near-interface F-decorated C_Si defect in the polar-face SiO2/4H-SiC stack, 0.8 Å deep in 4H-SiC, interface 1, Si-face (0001) 4H-SiC/SiO2; HISS (remark: one site in one model; the same calculation in HSE06 missed its lab check); E_t − E_v (+1/0), 4H-SiC 1.72 eV